Within WC, lithium oxide [P42/mnm] (relaxed from P42/mnm) (remark: doubtful: it includes the strain energy of another functional's geometry) is found to have a ΔE (vs. Fm-3m phase) of 60.64 meV atom⁻¹.
HfPd2Al [P63/mmc] was studied in LDA (VWN) (remark: doubtful: it includes the strain energy of another functional's geometry), where its ΔE (vs. Fm-3m phase) equals -19.01 meV atom⁻¹.
magnesium germanide [P-62m] was studied in LDA (remark: doubtful: it includes the strain energy of another functional's geometry), where its ΔE (vs. Fm-3m phase) equals 53.65 meV atom⁻¹.
Within HSE12s, HfGe [P63/mmc] (wurtzite starting geometry) (remark: doubtful: it includes the strain energy of another functional's geometry) is found to have a ΔE (vs. Fm-3m phase) of 400.7 meV atom⁻¹.
Sr2AuP [R-3m] was studied in AM05 (remark: doubtful: it includes the strain energy of another functional's geometry), where its ΔE (vs. Fm-3m phase) equals 40.46 meV atom⁻¹.
zirconium monogermanide [P63/mmc] was studied in RPA@r2SCAN, where its ΔE (vs. Fm-3m phase) equals 154.2 meV atom⁻¹.
Within LDA, Sr2AuSb [Amm2] is found to have a ΔE (vs. Fm-3m phase) of 38.27 meV atom⁻¹, a VRH shear modulus G of 23.84 GPa, an aggregate Young's modulus Y (VRH) of 61.67 GPa, a Poisson's ratio (Hill) of 0.293, a longitudinal wave velocity of the polycrystalline aggregate of 3.421 km s⁻¹ and a transverse acoustic velocity vT in polycrystalline form of 1.850 km s⁻¹.